DFT results

According to GGA-PBE, Al4AsP3 in P-43m, No. 215 has a Vickers hardness HV from an empirical formula of 6.837 GPa, a polycrystalline longitudinal sound velocity of 7.228 km/s, a transverse sound velocity vt of the polycrystalline aggregate of 4.123 km/s and a Debye temperature derived from elastic moduli of 490.7 K.